First-principles data

A Ga atom (neighbours O at 1.82, 1.85 and 1.86 Å; nearest metal Zn at 3.05 Å; 3.14 Å from the defect) with the most spin in its sphere at an O vacancy (charge +1; the missing O was bonded to 2 In and 1 Ga; nearest metals In at 2.4 Å, In at 2.5 Å, Ga at 3.1 Å, Ga at 3.1 Å and In at 3.5 Å) in low-density non-crystalline InGaZnO4 (mass density 5.24 g/cm³) was studied in r2SCAN meta-GGA (remark: a learned potential made the glass; this form is never the stable one in HSE06), where its s-like net spin within the atom's PAW radius equals 0.100 electrons, its np↑ − np↓ within the atomic PAW sphere equals 0.103 electrons and its d component of the site-projected spin magnetisation (PAW sphere) equals 0.009 electrons.